La2FeSnO6 [R-3, No. 148] by PBEsol+DMFT (remark: not the ground state) => largest long-lived d-shell local moment in the paramagnetic state 3.826 μ_B, largest equal-time local magnetic moment of any d shell 3.853 μ_B
Heusler Ni2CuSb, neutral missing Cu atom (V_Cu), 32 atoms/cell by PBEsol+DMFT => largest long-lived d-shell local moment in the paramagnetic state 0.058 μ_B, largest equal-time local magnetic moment of any d shell 0.928 μ_B
Mn2Fe3Pd3Ni2(110) surface [P4mm, No. 99], 3.8-Å-thick slab by PBEsol+DMFT (remark: not the ground state) => largest long-lived d-shell local moment in the paramagnetic state 4.123 μ_B, largest equal-time local magnetic moment of any d shell 4.183 μ_B
TiMnIrSn [F-43m, No. 216], neutral Ir-on-Mn antisite (Ir_Mn), 32 atoms/cell by PBEsol+DMFT => largest long-lived d-shell local moment in the paramagnetic state 1.474 μ_B, largest equal-time local magnetic moment of any d shell 2.272 μ_B
MnRh2Ga [P4/mmm] by PBEsol+DMFT => largest long-lived d-shell local moment in the paramagnetic state 3.881 μ_B, largest equal-time local magnetic moment of any d shell 3.997 μ_B
Sc2NiAl(110) surface [P4/mmm, No. 123], 6.8-Å-thick slab by PBEsol+DMFT => largest long-lived d-shell local moment in the paramagnetic state 0.139 μ_B, largest equal-time local magnetic moment of any d shell 1.040 μ_B, effective mass enhancement 1.087
MoFeRhNi [I-4m2, No. 119] by PBEsol+DMFT => largest long-lived d-shell local moment in the paramagnetic state 1.642 μ_B, largest equal-time local magnetic moment of any d shell 2.278 μ_B, effective mass enhancement 2.968
Ni2SnSb [Pbcm, No. 57] by PBEsol+DMFT => largest long-lived d-shell local moment in the paramagnetic state 0.057 μ_B, largest equal-time local magnetic moment of any d shell 0.965 μ_B, effective mass enhancement 1.219
pyrite-type PbO2, Ru dopant on a Pb site (Ru_Pb), on 1 of 8 sublattice sites by PBEsol+DMFT => largest long-lived d-shell local moment in the paramagnetic state 2.012 μ_B, largest equal-time local magnetic moment of any d shell 2.382 μ_B
CoPtCuAl5(110) surface [P4mm, No. 99], 4.0-Å-thick slab by PBEsol+DMFT => largest long-lived d-shell local moment in the paramagnetic state 0.543 μ_B, largest equal-time local magnetic moment of any d shell 1.425 μ_B, effective mass enhancement 1.662
AgCuO2 [P63/mmc], neutral H interstitial, 32-atom cell by PBEsol+DMFT => largest long-lived d-shell local moment in the paramagnetic state 0.706 μ_B, largest equal-time local magnetic moment of any d shell 1.031 μ_B
Ba2CaFeO6(110) surface [Fm-3m, No. 225], 5.8-Å-thick slab by PBEsol+DMFT => largest long-lived d-shell local moment in the paramagnetic state 2.026 μ_B, largest equal-time local magnetic moment of any d shell 2.513 μ_B